Simulation summary

We ran ωB97M-V/SMD//B3LYP-D4 on the cleavage of the Si–Si bond in the Si cluster model SiH2(OH)-SiH3 by aqueous OH⁻ (3 additional explicit water molecules, 1 M etchant, associative mechanism) (remark: this method missed its lab check) and found that its electronic energy ΔE of the product complex referenced to the free reactants is -170.1 kJ/mol.
When the reaction in water of the H2PO4⁻ anion with the silicon nitride model compound Si(OH)3-N(SiH3)2 to break the Si–N bond (3 additional explicit water molecules, 1 M etchant, associative mechanism) is calculated with ωB97M-V/SMD//B3LYP-D4 (remark: this method missed its lab check), the electronic energy ΔE of the product complex referenced to the free reactants is -78.2 kJ/mol.
We ran ωB97M-V/SMD//B3LYP-D4 on the wet-etch reaction in which HF in water breaks the Si-Si bond of silicon modeled as a Si(OH)3-SiH2OH cluster (3 additional explicit water molecules, 1 M etchant, associative mechanism) (remark: this method missed its lab check) and found that its electronic energy ΔE of the product complex referenced to the free reactants is -188.4 kJ/mol.
When the breaking of the Si-O bond in a cluster model of SiO2, Si(OSiH3)3-OH, on reaction with HF in the aqueous phase (3 additional explicit water molecules, 1 M etchant, associative mechanism) is calculated with ωB97M-V/SMD//B3LYP-D4 (remark: this method missed its lab check), the electronic energy ΔE of the product complex referenced to the free reactants is -49.4 kJ/mol.
We ran ωB97M-V/SMD//B3LYP-D4 on the silicon nitride wet-etch step in which water, aided by H3PO4, cleaves the Si-N bond of the model cluster Si(NHSiH3)(NH2)2-NHSiH3 in aqueous solution (3 additional explicit water molecules, 1 M etchant, associative mechanism) (remark: this method missed its lab check) and found that its electronic energy ΔE of the product complex referenced to the free reactants is -158.0 kJ/mol.
When the aqueous cleavage of the Si-N bond of SiF3-NHSiH3 (a cluster model of silicon nitride) by HF with H3O⁺ (3 further explicit waters, etchant at 1 mol/L, its parts already together, associative path) is calculated with ωB97M-V/SMD//B3LYP-D4 (remark: this method missed its lab check; a structure keeps a stray imaginary mode), the electronic energy ΔE of the product complex referenced to the free reactants is -150.8 kJ/mol.
When the reaction in water of the OH⁻ anion with the silicon nitride model compound Si(NH2)3-NHSiH3 to break the Si–N bond (3 additional explicit water molecules, 1 M etchant, associative mechanism) is calculated with ωB97M-V/SMD//B3LYP-D4 (remark: this method missed its lab check), the electronic energy ΔE of the product complex referenced to the free reactants is -86.5 kJ/mol.
We ran ωB97M-V/SMD//B3LYP-D4 on H3O⁺-mediated acid hydrolysis of Si(OH)F2-F at the silicon–fluorine bond in aqueous media (3 additional explicit water molecules, 1 M etchant, associative mechanism) (remark: this method missed its lab check; probably too high, as the hydronium must stay beside the bond) and found that its electronic energy ΔE of the product complex referenced to the free reactants is -5.3 kJ/mol.
When the aqueous cleavage of the Si-Si bond of SiH(GeH3)2-SiH3 (a cluster model of SiGe) by OH⁻ (3 further explicit waters, etchant at 1 mol/L, associative path) is calculated with ωB97M-V/SMD//B3LYP-D4 (remark: this method missed its lab check), the electronic energy ΔE of the product complex referenced to the free reactants is -120.5 kJ/mol.
When the aqueous reaction in which the HO2⁻ anion oxidizes the germanium–silicon bond of the SiGe model cluster Ge(SiH3)2(OH)-SiH3 (3 more waters included explicitly, 1 mol dm⁻³ etchant, oxidation proceeds stepwise) is calculated with ωB97M-V/SMD//B3LYP-D4 (remark: this method missed its lab check), the electronic energy ΔE of the product complex referenced to the free reactants is -508.5 kJ/mol.
We ran ωB97M-V/SMD//B3LYP-D4 on the combined attack of H3PO4(aq) and H3O⁺(aq) that cleaves the Si–N bond in silicon nitride modeled as the cluster Si(NH2)3-NHSiH3 (associative route in 1 M pre-associated etchant with 3 extra explicit solvent waters) (remark: this method missed its lab check) and found that its electronic energy ΔE of the product complex referenced to the free reactants is -217.8 kJ/mol.
We ran ωB97M-V/SMD//B3LYP-D4 on Si-Ge bond breaking by F⁻(aq) in SiGe modeled as a Si(OH)3-GeH3 cluster (3 additional explicit water molecules, 1 M etchant, associative mechanism) (remark: this method missed its lab check) and found that its electronic energy ΔE of the product complex referenced to the free reactants is -132.5 kJ/mol.
We ran ωB97M-V/SMD//B3LYP-D4 on aqueous Si–O hydrolysis (cluster: Si(OH)3-OSiF3, model for: SiO2, reagent: H2O, assisting species: H3PO4) (3 additional explicit water molecules, 1 M etchant, associative mechanism) (remark: this method missed its lab check) and found that its electronic energy ΔE of the product complex referenced to the free reactants is -32.6 kJ/mol.
When the rupture by HF in an aqueous medium of the silicon-silicon bond in the SiH2(OH)-Si(SiH3)(GeH3)2 cluster used to model SiGe (3 additional explicit water molecules, 1 M etchant, associative mechanism) is calculated with ωB97M-V/SMD//B3LYP-D4 (remark: this method missed its lab check), the electronic energy ΔE of the product complex referenced to the free reactants is -141.0 kJ/mol.
We ran ωB97M-V/SMD//B3LYP-D4 on the aqueous cleavage of the Al-O bond of [Al(OH)3-OSi(OH)3]⁻ (a cluster model of a silicate of Al) by HF2⁻ (3 further explicit waters, etchant at 1 mol/L, a path on which the metal first binds the new group) (remark: this method missed its lab check; continuum solvation is poor at so high a charge; includes the metal's uptake of water; the metal may hold too few waters; forms with a further bridge, which can be much lower, were left out) and found that its electronic energy ΔE of the product complex referenced to the free reactants is -86.4 kJ/mol.
We ran ωB97M-V/SMD//B3LYP-D4 on the aqueous cleavage of the Si-N bond of Si(OH)3-NH2 (a cluster model of silicon nitride) by NH2OH (by its O) (3 further explicit waters, etchant at 1 mol/L, associative path) (remark: this method missed its lab check) and found that its electronic energy ΔE of the product complex referenced to the free reactants is -79.3 kJ/mol.
We ran ωB97M-V/SMD//B3LYP-D4 on the aqueous cleavage of the Si-N bond of Si(OPO(OH)2)(OH)2-NHSiH3 (a cluster model of nitride in phosphoric acid) by F⁻ (3 additional explicit water molecules, 1 M etchant, associative mechanism) (remark: this method missed its lab check) and found that its electronic energy ΔE of the product complex referenced to the free reactants is -147.8 kJ/mol.
We ran ωB97M-V/SMD//B3LYP-D4 on the breaking of the Si–O bond by an aqueous HF2⁻ ion in a Si(NH2)(OH)2-OSiH3 cluster representing silicon oxynitride (3 additional explicit water molecules, 1 M etchant, associative mechanism) (remark: this method missed its lab check) and found that its electronic energy ΔE of the product complex referenced to the free reactants is -87.6 kJ/mol.
When Si-N bond breaking in silicon nitride (modeled by the cluster Si(NHSiH3)2F-NHSiH3) by an aqueous F⁻/NH4⁺ etchant (associative route in 1 M pre-associated etchant with 3 extra explicit solvent waters) is calculated with ωB97M-V/SMD//B3LYP-D4 (remark: this method missed its lab check), the electronic energy ΔE of the product complex referenced to the free reactants is -99.4 kJ/mol.
We ran ωB97M-V/SMD//B3LYP-D4 on the breaking of the Ga-As bond in a cluster model of GaAs, GaCl2(H2O)-AsH2, on reaction with HCl in the aqueous phase (pathway with the new ligand coordinating to the metal first, 3 additional explicit waters, preformed etchant complex at 1 mol/L) (remark: this method missed its lab check; includes the metal's uptake of water; the metal may hold too few waters) and found that its electronic energy ΔE of the product complex referenced to the free reactants is -65.7 kJ/mol.
When the aqueous cleavage of the B-O bond of B(OH)2-OSi(OH)3 (a cluster model of borosilicate glass) by H2SO4 (3 further explicit waters, etchant at 1 mol/L, its parts already together, associative path) is calculated with ωB97M-V/SMD//B3LYP-D4 (remark: this method missed its lab check), the electronic energy ΔE of the product complex referenced to the free reactants is -32.9 kJ/mol.
We ran ωB97M-V/SMD//B3LYP-D4 on the aqueous SiF3-OSi(OSiH3)3 + HF2⁻ reaction (Si–O cleavage, SiO2 cluster model) (3 additional explicit water molecules, 1 M etchant, associative mechanism) (remark: this method missed its lab check) and found that its electronic energy ΔE of the product complex referenced to the free reactants is -138.1 kJ/mol.
When the reaction Hf(OH)3-OHf(OH)3 + CH3COOH (aq, Hf-O cleavage, HfO2 cluster model) (with 3 extra explicit water molecules and 1 M etchant, route where the new group first attaches to the metal) is calculated with ωB97M-V/SMD//B3LYP-D4 (remark: this method missed its lab check; includes the metal's uptake of water; the metal may hold too few waters; forms with a further bridge, which can be much lower, were left out), the electronic energy ΔE of the product complex referenced to the free reactants is -160.9 kJ/mol.
We ran ωB97M-V/SMD//B3LYP-D4 on the aqueous cleavage of the Si-O bond of Si(OH)3-OAl(OH)3⁻ (a cluster model of a silicate of Al) by HF (3 further explicit waters, etchant at 1 mol/L, associative path) (remark: this method missed its lab check; includes the metal's uptake of water; the metal may hold too few waters; forms with a further bridge, which can be much lower, were left out) and found that its electronic energy ΔE of the product complex referenced to the free reactants is -63.5 kJ/mol.
When Si–Si scission by aqueous N(CH3)4⁺/OH⁻ in Si(OH)3-SiH3 (Si cluster model) (associative route in 1 M pre-associated etchant with 3 extra explicit solvent waters) is calculated with ωB97M-V/SMD//B3LYP-D4 (remark: this method missed its lab check), the electronic energy ΔE of the product complex referenced to the free reactants is -186.8 kJ/mol.
When the Si-N cleavage reaction in the SiN_x wet etch by aqueous H3PO4 (model cluster Si(NH2)2F-NHSiH3) (no further explicit waters, etchant at 1 mol/L, associative path) is calculated with ωB97M-V/SMD//B3LYP-D4 (remark: this method missed its lab check), the electronic energy ΔE of the product complex referenced to the free reactants is -134.8 kJ/mol.
We ran ωB97M-V/SMD//B3LYP-D4 on SiO2 etching in water (cluster Si(OSiH3)2F-OSiH3, Si-O bond broken by 2 HF) (associative route in 1 M pre-associated etchant with 3 extra explicit solvent waters) (remark: this method missed its lab check) and found that its electronic energy ΔE of the product complex referenced to the free reactants is -62.3 kJ/mol.
When the aqueous cleavage of the Si-O bond of Si(OSiH3)2F-OSiH3 (a cluster model of SiO2) by HF with H3PO4 (3 further explicit waters, etchant at 1 mol/L, its parts already together, associative path) is calculated with ωB97M-V/SMD//B3LYP-D4 (remark: this method missed its lab check), the electronic energy ΔE of the product complex referenced to the free reactants is -36.5 kJ/mol.
When the aqueous cleavage of the Si-O bond of Si(OH)3-OSn(OH)3 (a cluster model of a silicate of Sn) by HF with H3O⁺ (3 further explicit waters, etchant at 1 mol/L, its parts already together, associative path) is calculated with ωB97M-V/SMD//B3LYP-D4 (remark: this method missed its lab check; includes the metal's uptake of water; the metal may hold too few waters; forms with a further bridge, which can be much lower, were left out), the electronic energy ΔE of the product complex referenced to the free reactants is -152.1 kJ/mol.
When the aqueous cleavage of the B-N bond of B(OH)2-NHBH2 (a cluster model of boron nitride) by water (helped by H3PO4) (3 additional explicit water molecules, 1 M etchant, associative mechanism) is calculated with ωB97M-V/SMD//B3LYP-D4 (remark: this method missed its lab check), the electronic energy ΔE of the product complex referenced to the free reactants is -64.8 kJ/mol.
We ran ωB97M-V/SMD//B3LYP-D4 on Si-H cleavage by HF(aq) in SiF3-H (3 additional explicit water molecules, 1 M etchant, associative mechanism) (remark: this method missed its lab check) and found that its electronic energy ΔE of the product complex referenced to the free reactants is -116.4 kJ/mol.
We ran ωB97M-V/SMD//B3LYP-D4 on the GeHF2-SiH3 + H2O2 reaction in water (Ge–Si bond oxidation, cluster model of SiGe) (3 more waters included explicitly, 1 mol dm⁻³ etchant, oxidation proceeds stepwise) (remark: this method missed its lab check) and found that its electronic energy ΔE of the product complex referenced to the free reactants is -494.0 kJ/mol.